| Compound | Symmetry | Case | Method | Remark | Result | experiment |
|---|---|---|---|---|---|---|
| titanium niobium nickel silicide (Ti₅Nb₂NiSi₈) | Pm, no. 6 | +1% (001) biaxial strain | GGA-PBEsol | - | lattice constant a 4.962 Å; lattice constant b 3.640 Å; lattice constant c 13.03 Å; density 5.023 g/cm³; mean distance to the nearest neighbour 2.438 Å; shortest distance from Nb to its first shell of neighbours 2.523 Å | - |
| CsCl-type RbBr | - | uniaxial [110] strain of +0.75% | GGA-PBE | - | theoretical band gap 3.9 eV | unstrained RbBr (NaCl structure, Fm-3m): band gap = 7.2 eV |
| NiAs-type PtSb | P63/mmc | +2% biaxial strain in the (0001) plane | r²SCAN | - | strain normal to the (0001) plane -1.541 % | - |
| niobium tungsten titanium oxide (NbWTi₂O₈) | Cm, no. 8 | -0.5% (001) biaxial strain | r²SCAN | - | lattice constant a 12.45 Å; lattice constant b 3.829 Å; lattice constant c 6.612 Å; density 5.619 g/cm³; mean distance to the nearest neighbour 1.884 Å; shortest distance from Ti to its first shell of neighbours 1.742 Å | - |
| WGeO₄ | Pnna, no. 52 | - | r²SCAN | - | mean electron mass 1.96 m_e | - |
| GeSi₅C₅Sn | R3, no. 146 | -1% (0001) biaxial strain | HSE06@PBE | doubtful: the step to a band edge, which was taken from another method's bands, may not hold here | theoretical band gap 2.6 eV | - |
| ordered SnS₀.₅Te₀.₅ | Cm, no. 8 | uniaxial [100] strain of -1% | GGA-PBE | - | volume 29 Å³/atom | - |
| ordered Sc₀.₈In₀.₂N | I4/mmm, no. 139 | +0.75% (001) biaxial strain | GGA-PBE | doubtful: the gap is so narrow that the bands may be inverted | mean electron mass 0.26 m_e | - |
| ordered W₀.₅Mo₀.₅ | Cmme, no. 67 | - | GGA-PBEsol | - | volume 16 Å³/atom | - |
| Ru-Al compound RuAl₂ | I4/mmm, no. 139 | uniaxial [100] strain of -1.5% | GGA-PBE | - | lowest optical phonon at the zone centre (negative if imaginary) 246.0 cm⁻¹ | - |
| TiNiSi | P-62m | on the lattice of TiNiGa | GGA-PBEsol | - | density of states within about 0.2 eV of the Fermi level 0.910 states/eV per atom | - |
| Pb₃NBi | Pm-3m, no. 221 | - | r²SCAN | - | volume 26 Å³/atom | - |